Within r2SCAN, Ca2NiPdZn (space group Imm2) is found to have a plasma frequency of 4.81 eV, a rms Fermi velocity of 6.21 ×10⁵ m/s, a resistivity times mean free path of 13.8 ×10⁻¹⁶ Ω m², a lowest plasma frequency of 4.26 eV, a highest plasma frequency of 5.52 eV and a resistivity times mean free path along best axis of 10.8 ×10⁻¹⁶ Ω m².